{"compound": "AlCl3", "space_group": "R-3, No. 148", "system": "isolated sheet, 2L", "method": "rVV10", "electron effective mass [m_e]": 0.76}
{"compound": "Ba2La4As3N2", "space_group": "I4/mmm, No. 139", "system": "point defect V_N[0], 33-site supercell", "method": "DFT (PBEsol)", "density of states within about 0.4 eV of the Fermi level [states/eV per atom]": 0.420}
{"compound": "Ga4P3Sb", "space_group": "I-42m, No. 121", "method": "PBE0", "computed widest gap near the Fermi level [eV]": 2.278, "computed gap between filled and empty levels [eV]": 2.278}
{"compound": "CrCo7", "space_group": "Fm-3m, No. 225", "system": "point defect Cr_Co[0] (next to 10 Co and 2 Cr), 32-atom simulation cell, Cr-rich chemical potentials", "method": "DFT (PBEsol)", "remark": "doubtful", "formation energy [eV]": 0.4}